Simulation summary

We ran DFT-PBEsol on FrCsPtH2 (space group Cmcm) and found that its formation energy is -0.27 eV/atom.

When monoclinic C4 Cd1 Hg1 N4 S2 Se2 (space group C2, No. 5) is calculated with DFT-PBEsol, the formation energy is 0.26 eV/atom.

When tetragonal Rh3 Ru1 (space group P4/mmm, No. 123) is calculated with DFT (LDA) (remark: doubtful: it includes the strain energy of another functional's geometry), the formation energy is 0.03 eV/atom.

When Fr2CdH4 (space group I4/mmm) is calculated with DFT-PBEsol, the formation energy is -0.09 eV/atom.

We ran rSCAN on Ta3Ga (space group Pm-3n) and found that its formation energy is -0.12 eV/atom.

We ran PET-OMat-S (machine-learned potential) on rhombohedral Ge3 N8 Si1 Sn2 (space group R3m, No. 160) and found that its formation energy is 0.02 eV/atom.

We ran DFT-r2SCAN on HfVInC (space group P-3m1) and found that its formation energy is -0.61 eV/atom.

We ran r²SCAN+D3(BJ) on monoclinic Bi2 F1 O4 Tl1 (space group C2/m, No. 12) and found that its formation energy is -1.38 eV/atom.

When InAsS3 (space group C2/m) is calculated with r²SCAN+D3(BJ), the formation energy is -0.41 eV/atom.

We ran PET-MAD-S 1.6 (machine-learned potential) on trigonal ordered Ge0.75Sn0.25 (space group P3m1, No. 156) and found that its formation energy is 0.06 eV/atom.

When tetragonal Ca2 Cu1 F2 O2 (space group I4/mmm, No. 139) is calculated with DFT-PBEsol, the formation energy is -2.64 eV/atom.

We ran DFT-PBEsol on AuCrO2 (space group R-3m) (remark: not the ground state) and found that its formation energy is -1.28 eV/atom.